Simulation summary

When vanadium substituting for W (next to 3 S and 3 Se) in Nb$_{2}$W$_{2}$S$_{5}$Se$_{3}$ in P3m1 (25% V) is calculated with PBE+D3(BJ), the lattice constant a is 3.270 Å, the lattice constant c is 24.47 Å, the mean distance from the doped site to its 6 nearest neighbours is 2.427 Å and the change in volume per atom is -0.299 %.